{"compound": "ordered GaAs₀.₇₅Sb₀.₂₅", "space_group": "Amm2", "method": "r2SCAN", "remark": "doubtful: it includes the strain energy of another functional's geometry", "energy of formation [eV per atom]": -0.37}
{"compound": "TaWSe4", "space_group": "C2/m", "system": "+3% uniaxial strain along [001]", "method": "PBE+D3(BJ)", "longest distance from Ta to its first shell of neighbours [Å]": 2.612, "mean transverse strain [%]": -0.483}
{"compound": "Cu₂AuAl", "space_group": "Fm-3m", "method": "r2SCAN", "energy of formation [eV per atom]": -0.18}
{"compound": "IrNi3Si4", "space_group": "Pm", "system": "+1.5% biaxial strain in the (010) plane", "method": "r2SCAN", "volume [Å³ per atom]": 12.7}
{"compound": "Li₂Nb₂O₃Te₃", "space_group": "R3", "method": "r2SCAN", "density of states within about 0.2 eV of the Fermi level [states/eV per atom]": 0.482}
{"compound": "KLiSe", "space_group": "P4/nmm", "system": "+0.8% uniaxial deformation along [100]", "method": "PBEsol", "lowest optical phonon at the zone centre (negative if imaginary) [cm⁻¹]": 90.89, "mean electronic relative permittivity": 4.121, "long-wavelength refractive index (mean over directions)": 2.030}
{"compound": "SrNi₂As₂", "space_group": "P4/nmm", "method": "SCAN", "density of states within about 0.2 eV of the Fermi level [states/eV per atom]": 0.607}
{"compound": "w-boron nitride", "space_group": "P6₃mc", "system": "biaxially strained by -0.8% in the (10-10) plane", "method": "PBEsol", "lowest optical phonon at the zone centre (negative if imaginary) [cm⁻¹]": 468.4, "mean electronic relative permittivity": 4.628, "experiment": "unstrained BN (cubic): electronic permittivity = 4.5 (polycrystal, 298 K, hot-pressed compact of crystallites, infrared reflectivity oscillator analysis)"}